Computed values

With r²SCAN+D3(BJ), we obtain for C4H10N2S4 in P21/c (under 6 GPa) (remark: doubtful: the k-mesh, or the interpolation on it, may be too coarse) a lattice constant a of 3.071 Å, a lattice constant b of 9.718 Å, a lattice constant c of 11.96 Å, a density of 1.999 g/cm³ and a change in volume of -27.10 %.

With r2SCAN meta-GGA, we obtain for AlAsGa3Sb3 in P3m1 (-2% (0001) biaxial strain) a lattice constant a of 4.170 Å, a lattice constant c of 14.15 Å, a density of 5.270 g/cm³, a mean distance to the nearest neighbour of 2.557 Å, a shortest distance from Sb to its first shell of neighbours of 2.594 Å and a longest distance from Sb to its first shell of neighbours of 2.671 Å.

Calculations on C5Ge4Si in Cm with r2SCAN meta-GGA yield a lattice constant a of 17.02 Å, a lattice constant b of 3.147 Å, a lattice constant c of 4.586 Å, a density of 5.316 g/cm³, a mean distance to the nearest neighbour of 1.844 Å and a β of the conventional cell of 105.6 °.

Experiment gives unstrained AgF2 (Pbca) a density of 5.942 g/cm³ (293 K). With r²SCAN+D3(BJ), we obtain for argentic fluoride in Cmce (+1% (010) biaxial strain) a lattice constant a of 5.739 Å, a lattice constant b of 5.574 Å, a lattice constant c of 5.245 Å, a density of 5.774 g/cm³, a mean distance to the nearest neighbour of 2.086 Å and a shortest distance from Ag to its first shell of neighbours of 2.086 Å.